Simulation summary

At the r²SCAN level, hexagonal YAu5 (P-62m) shows an Y-4d N(EF) per eV per Y atom of 1.16 and an Au-5d N(EF) per eV per Au atom of 0.083.

According to r²SCAN, rhombohedral Sc4MgRu2Ga (R-3m) has a reflectance at 450 nm of 44 %, a reflectance at 550 nm of 51 %, a reflectance at 633 nm of 46 % and a reflectance at 650 nm of 45 %.